{"compound": "ZnTh₂Sb₂N₂", "space_group": "C2", "method": "r²SCAN", "volume [Å³/atom]": 22.1}
{"compound": "Cu₂DySi₂", "space_group": "I4/mmm", "method": "LDA", "volume [Å³/atom]": 14.8}